DFT results

ThB2C (space group R-3m) by DFT-r2SCAN -> number of 6d electrons per thorium atom in filled states 2.3, normalized first moment of the occupied Th 6d projected density of states about E_F -4.00 eV, number of 5f electrons per thorium atom in filled states 0.6, normalized first moment of the occupied Th 5f projected density of states about E_F -2.22 eV, number of 2p electrons per boron atom in filled states 2.3, normalized first moment of the occupied B 2p projected density of states about E_F -4.78 eV
Cs2RuF6 (space group I4/mmm) by DFT-HSE06 -> calculated bandgap 2.57 eV